Simulation summary

Cu8As15TeO48 (C2, monoclinic) by r²SCAN (remark: the magnetic order is undecided) => magnetic moment 0.10 μB per atom
CsTi3W6Si18N36(0001) surface (P-6m2, hexagonal), slab: large by learned potential, on a structure that it relaxed and DFT didn't => adsorption energy of O by a learned potential, on a structure that it relaxed and DFT didn't 1.72 eV